DFT results

crystal; space group; system; theory; remark; result
TiCo2Hg; Fm-3m; (110) surface, 8.6 Å film; RPBE; doubtful: it includes the strain energy of another functional's geometry; surface energy σ 1.73 J/m2
CdCl2-type NiI₂; -; two-dimensional crystal, layer count 1; PBE+D3(BJ); not the ground state; E_vac − E_VBM 5.11 eV